Crystal, Symmetry, Case, Functional, Remark, Average bond length change upon relaxation from the ideal cut [%], Maximum wire width measured from nucleus to nucleus [Å]
Ta2Si, I4/mcm, "isolated [110] nanowire with a diameter of 0.48 nm, made, modeled as a periodic Ta6Si4 cell of 10 atoms", r2SCAN, "magnetic here, unlike the bulk, perhaps spuriously", -2.1, 4.0